Calculated properties

According to r2SCAN meta-GGA, an O atom (bonded to 4 In; 3.08 Å from the defect) at interstitial H (charge +1; as a hydroxyl; nearest metals In at 2.6 Å, In at 2.6 Å, Ga at 2.8 Å, In at 2.8 Å and In at 3.2 Å) in a-In-Ga-O (cation ratio In:Ga = 3:1) (remark: such values missed their lab check; a learned potential made the glass; includes a lasting rearrangement of the glass) has a ¹⁷O NMR quadrupolar coupling parameter C_Q of -2.26 MHz and a quadrupole asymmetry parameter η of 0.72.